First-principles data

Task: estimate the GGA-PBEsol result for Al2CuLiS4 (I-4, no. 82).
Answer: elastic stiffness constant C13 57.42 GPa, elastic stiffness constant C33 94.11 GPa, elastic stiffness constant C44 38.94 GPa, Poisson's ratio (Voigt–Reuss–Hill average) 0.317, aggregate compressional wave velocity VP 6.117 km/s and vt (polycrystal) 3.169 km/s